{"compound": "SiH3(NMe2) adsorbed on hydroxylated monoclinic HfO2(001), with 7.6 bridging OH per nm²", "system": "non-dissociative adsorption, θ = 0.95 nm⁻²", "method": "rev-vdW-DF2//r²SCAN+rVV10", "remark": "not checked against measurements; partly dissociated, with a bond stretched by over 18%", "adsorption energy (negative if bound) [eV]": -0.67}
{"compound": "HNMe2 adsorbed on fluorinated rutile TiO2(110), with 5.2 terminal F and 5.2 bridging F per nm²", "system": "non-dissociative adsorption, θ = 0.87 nm⁻²", "method": "HSE06-D3//r²SCAN+rVV10", "remark": "not checked against measurements; depends on the slab's thickness; the surface is metastable, as it has a lower form", "adsorption energy (negative if bound) [eV]": -0.81}
{"compound": "hexafluoroacetylacetone (enol) adsorbed on bare α-quartz SiO2(0001), closed by siloxane bridges", "system": "non-dissociative adsorption, θ = 0.70 nm⁻²", "method": "RPBE-D3//r²SCAN+rVV10", "remark": "not checked against measurements", "adsorption energy (negative if bound) [eV]": -0.40}
{"compound": "SiH3 adsorbed on amorphous Al2O3 with 7.2 OH per nm²", "system": "coverage 0.90 per nm², intact", "method": "r²SCAN+rVV10", "remark": "not checked against measurements; one small patch, and a learned potential made the glass; the surface is metastable, as it has a lower form", "adsorption energy (negative if bound) [eV]": -0.46}
{"compound": "CH₃I on Ni(111)", "method": "rev-vdW-DF2", "remark": "this method missed its lab check", "adsorption energy (negative if bound) [eV]": -0.97, "formation energy (against CH4(g), HI(g) and H2(g)) [eV]": -0.31}
{"compound": "CH₃C(CH₃)C(CH₃)CH₃ adsorbed on the (100) facet of RuAl with Al as the terminating layer", "method": "r²SCAN+rVV10//rev-vdW-DF2", "remark": "the same calculation in rev-vdW-DF2 missed its lab check", "adsorption energy (negative if bound) [eV]": -0.45, "formation energy (against CH4(g) and H2(g)) [eV]": 4.60}
{"compound": "imidazole adsorbed on Mo(110), with half a layer of O in threefold hollows (2×1)", "system": "coverage 0.89 per nm², intact", "method": "rev-vdW-DF2", "remark": "not checked against measurements; at best metastable, as a reacted form is lower in r2SCAN+rVV10", "adsorption energy (negative if bound) [eV]": -1.28}
{"compound": "SiF₄ on TiN(111) with the next N layer replaced by a full layer of O", "system": "non-dissociative adsorption, θ = 1.08 nm⁻²", "method": "r²SCAN+rVV10", "remark": "not checked against measurements; an idealized termination", "adsorption energy (negative if bound) [eV]": -0.33}
{"compound": "PH3 adsorbed on Ge(100)-(2×1), with one H on each dimer atom", "system": "coverage 0.78 per nm², intact", "method": "rev-vdW-DF2//r²SCAN+rVV10", "remark": "not checked against measurements", "adsorption energy (negative if bound) [eV]": -0.21}
{"compound": "N₂H₄ adsorbate on Ir(111) with an existing adlayer of 1.2 C5H4Me per nm²", "system": "surface cell area 1.61 nm²", "method": "optB88-vdW//rev-vdW-DF2", "remark": "the same calculation in rev-vdW-DF2 missed its lab check on clean surfaces", "adsorption energy (negative if bound) [eV]": -1.41}
{"compound": "SiCl₄ on a fluorinated bixbyite In₂O₃(111) slab with 3.4 F in bridging sites per nm²", "system": "non-dissociative adsorption, θ = 0.56 nm⁻²", "method": "r²SCAN+rVV10", "remark": "not checked against measurements; at best metastable, as a reacted form is lower in r2SCAN+rVV10; a bond of the surface opens", "adsorption energy (negative if bound) [eV]": -1.08}
{"compound": "atomic O adsorbed on InP(100)-(2×2), ending in P dimers with one H each", "system": "adsorbate loading of 0.72 per nm²", "method": "HSE06-D3//r²SCAN+rVV10", "remark": "not checked against measurements; a bond of the surface opens", "adsorption energy (negative if bound) [eV]": -5.18, "adsorption energy (against half a free O2 molecule) [eV]": -2.47}
{"compound": "SiI₄ on a suspended single layer of MoS₂", "system": "non-dissociative adsorption, θ = 0.72 nm⁻²", "method": "ωB97M-V//r²SCAN+rVV10", "remark": "not checked against measurements", "adsorption energy (negative if bound) [eV]": -0.70}
{"compound": "EtOH adsorbed on bare Cu2O(111)", "system": "non-dissociative adsorption, θ = 0.81 nm⁻²", "method": "HSE06-D3//r²SCAN+rVV10", "adsorption energy (negative if bound) [eV]": -1.39}
{"compound": "AlCl₃/m-ZrO₂(1̄11), hydroxylated (terminal OH: 2.3 nm⁻², bridging OH: 2.3 nm⁻², H₂O: 2.3 nm⁻²)", "system": "non-dissociative adsorption, θ = 0.75 nm⁻²", "method": "r²SCAN+rVV10", "remark": "not checked against measurements; distant slab atoms move, so it may depend on the cell's size; counts from the monomer, though the vapour can be largely dimers; a bond of the surface opens", "adsorption energy (negative if bound) [eV]": -3.46}
{"compound": "Rh(acac)(cod) adsorbed on Rh(111) precovered with 10.2 Si per nm²", "system": "1.57 nm² cell, acac: acetylacetonate, cod: 1,5-cyclooctadiene", "method": "RPBE//rev-vdW-DF2", "remark": "the same calculation in rev-vdW-DF2 missed its lab check on clean surfaces; a bond is so stretched that an adsorbate may be little more than its pieces; an adsorbed state may be short-lived", "adsorption energy (negative if bound) [eV]": -1.33}
{"compound": "HfCp2Cl2 adsorbed on bare Cu(111)", "system": "non-dissociative adsorption, θ = 1.14 nm⁻²", "method": "vdW-DF2", "remark": "the same calculation in r2SCAN+rVV10 missed its lab check", "adsorption energy (negative if bound) [eV]": -0.64}
{"compound": "adsorbed SiH₃OCH(CH₂N(CH₃)₂)(CH₃) on δ-Ni₂Si(100) (Ni termination, lattice parameters b < a < c)", "method": "optB88-vdW//rev-vdW-DF2", "remark": "the same calculation in rev-vdW-DF2 missed its lab check; some starts fell apart, so it may be short-lived", "adsorption energy (negative if bound) [eV]": -3.03, "formation energy (against CH4(g), NH3(g), H2O(g), SiH4(g) and H2(g)) [eV]": 0.70}
{"compound": "CH3 adsorbed on Si-terminated IrSi(011) (axes b < a < c) precovered with 3.2 (Cp) per nm²", "system": "1.57 nm² cell", "method": "optB88-vdW//rev-vdW-DF2", "remark": "the same calculation in rev-vdW-DF2 missed its lab check on clean surfaces", "adsorption energy (negative if bound) [eV]": -2.30}
{"compound": "atomic H adsorbed on GaN(0001), with three Cl for every four top Ga atoms", "system": "adsorbate loading of 0.95 per nm²", "method": "rev-vdW-DF2//r²SCAN+rVV10", "remark": "not checked against measurements; the slab has an unscreened polarization field; a bond of the surface opens", "adsorption energy (negative if bound) [eV]": -1.00, "adsorption energy (against half a free H2 molecule) [eV]": 1.43}
{"compound": "Ti(CH₃)Cl₃ adsorbate on a Si/Ti-terminated (131) slab of C54-type TiSi₂ (bulk axes a < b < c)", "method": "optB88-vdW//rev-vdW-DF2", "remark": "the same calculation in rev-vdW-DF2 missed its lab check; some starts fell apart, so it may be short-lived", "adsorption energy (negative if bound) [eV]": -3.13, "formation energy (against Ti(s), CH4(g), HCl(g) and H2(g)) [eV]": -6.30}
{"compound": "H₂S adsorbed on the clean Ta(110) surface", "system": "non-dissociative adsorption, θ = 0.81 nm⁻²", "method": "RPA@PBEsol//r²SCAN+rVV10", "remark": "not checked against measurements; at best metastable, as a reacted form is lower in r2SCAN+rVV10", "adsorption energy (negative if bound) [eV]": -0.96}
{"compound": "Ni/Si-terminated NiSi(111) with adsorbed CH₃CH(CH₃)NCHCH₃", "method": "RPBE//rev-vdW-DF2", "remark": "the same calculation in rev-vdW-DF2 missed its lab check", "adsorption energy (negative if bound) [eV]": -0.74, "formation energy (against CH4(g), NH3(g) and H2(g)) [eV]": 4.49}
{"compound": "Ni(CO)₄ adsorbed on the CO-precovered (4.3 nm⁻²), Al/Ni-terminated NiAl(110) surface", "system": "surface cell area 0.94 nm²", "method": "r²SCAN+rVV10//rev-vdW-DF2", "remark": "the same calculation in rev-vdW-DF2 missed its lab check on clean surfaces; an adsorbed state may be short-lived; it may split as it lands", "adsorption energy (negative if bound) [eV]": -0.69, "change in adsorption energy from the clean surface (positive if weaker) [eV]": 0.10}
{"compound": "HfCp(NMe2)3 adsorbed on bare Pt(111)", "system": "non-dissociative adsorption, θ = 0.94 nm⁻²", "method": "rev-vdW-DF2", "remark": "the same calculation in r2SCAN+rVV10 missed its lab check", "adsorption energy (negative if bound) [eV]": -2.64}
{"compound": "Si₂Cl₆ on the fully Si–H terminated Si(111) surface", "system": "non-dissociative adsorption, θ = 0.87 nm⁻²", "method": "RPBE-D3//r²SCAN+rVV10", "remark": "not checked against measurements", "adsorption energy (negative if bound) [eV]": -0.35}
{"compound": "GeH₄ on the clean rutile SnO₂(110) surface", "system": "non-dissociative adsorption, θ = 0.78 nm⁻²", "method": "HSE06-D3//r²SCAN+rVV10", "remark": "not checked against measurements; depends on the slab's thickness; at best metastable, as a reacted form is lower in r2SCAN+rVV10", "adsorption energy (negative if bound) [eV]": -0.72}
{"compound": "HfCl₄ adsorbed on the clean Re(0001) surface", "system": "non-dissociative adsorption, θ = 0.95 nm⁻²", "method": "r²SCAN+rVV10", "remark": "this method missed its lab check", "adsorption energy (negative if bound) [eV]": -2.60}
{"compound": "HCOOH on the bare (111) surface of bixbyite Y₂O₃", "system": "non-dissociative adsorption, θ = 0.52 nm⁻²", "method": "HSE06-D3//r²SCAN+rVV10", "remark": "at best metastable, as a reacted form is lower in r2SCAN+rVV10", "adsorption energy (negative if bound) [eV]": -1.69}
{"compound": "adsorbed CH₃CH₂CH₃ on Si-terminated tetragonal WSi₂(112)", "method": "RPBE//rev-vdW-DF2", "remark": "the same calculation in rev-vdW-DF2 missed its lab check", "adsorption energy (negative if bound) [eV]": 0.16, "formation energy (against CH4(g) and H2(g)) [eV]": 1.76}
{"compound": "O₃ adsorbed on a (0001) ruthenium surface already carrying 2.5 acetylacetonate groups per square nanometer", "system": "1.59 nm² cell, acac: acetylacetonate", "method": "optB88-vdW//rev-vdW-DF2", "remark": "the same calculation in rev-vdW-DF2 missed its lab check on clean surfaces; includes a transfer of charge that depends on the cell, and is probably overstated; an adsorbed state may be short-lived; only a state on top of the layer, and a chemisorbed one may have been missed; it may split as it lands", "adsorption energy (negative if bound) [eV]": -1.28}
{"compound": "ZnEt2 adsorbed on θ-TaN(0001), with a full layer of NH in the places of the next N", "system": "coverage 1.12 per nm², intact", "method": "vdW-DF2", "remark": "not checked against measurements; an idealized termination", "adsorption energy (negative if bound) [eV]": -0.54}